Simulation summary

At the r2SCAN+rVV10//rev-vdW-DF2 level, the reaction HfH(NH2)CpCl2* → Hf(NH2)CpCl2* + H* on Hf/N-terminated HfN(100) (remark: this method puts whole depositions too far uphill) shows a reaction energy (each species adsorbed separately) of 0.20 eV.